Calculated properties

crystal; space group; system; functional; remark; result
Ba2VPO7; Cm; neutral O vacancy (site 3 of 5), 33-atom cell; HSE06 hybrid DFT; -; "average outward breathing displacement of the defect's nearest neighbours -0.142 Å; largest displacement magnitude among host-lattice atoms 0.142 Å"
monoclinic MgAg3ZnGa; P21/m; neutral silver antisite on the zinc site (AgZn), 36-atom cell; r2SCAN meta-GGA; -; "average outward breathing displacement of the defect's nearest neighbours 0.027 Å; largest displacement magnitude among host-lattice atoms 0.086 Å"
rhombohedral TaNb3W3Mo; R3m; neutral missing niobium atom (VNb) (next to 3 Mo, 6 Nb, 1 Ta and 4 W), 32-atom cell; r2SCAN meta-GGA; -; "average outward breathing displacement of the defect's nearest neighbours -0.033 Å; largest displacement magnitude among host-lattice atoms 0.122 Å"
BaAu2SiSe4; I222; neutral Ba vacancy, 32-atom cell; r2SCAN meta-GGA; -; "average outward breathing displacement of the defect's nearest neighbours 0.027 Å; largest displacement magnitude among host-lattice atoms 0.108 Å"
quadruple perovskite Fe4Cu3CdO12; -; neutral missing iron atom (VFe), 40-atom cell; r2SCAN meta-GGA; -; "average outward breathing displacement of the defect's nearest neighbours 0.178 Å; largest displacement magnitude among host-lattice atoms 0.446 Å"
trigonal WMo2VTe8; P3m1; neutral missing tellurium atom (Va_Te) (site 4 of 8), 36-atom cell; r2SCAN+rVV10; -; "average outward breathing displacement of the defect's nearest neighbours 0.472 Å; largest displacement magnitude among host-lattice atoms 1.736 Å"
trigonal Hf3Zr3NiSb2; P31m; neutral nickel antisite on the hafnium site (NiHf), 27-atom cell; r2SCAN meta-GGA; doubtful: the result may have an error that comes from the set-up or the analysis; average outward breathing displacement of the defect's nearest neighbours 0.053 Å
tetragonal Ba2V5O9; P4/mmm; neutral barium antisite on the vanadium site (Ba_V) (6-fold site), 32-atom cell; r2SCAN meta-GGA; -; "average outward breathing displacement of the defect's nearest neighbours 0.306 Å; largest displacement magnitude among host-lattice atoms 0.422 Å"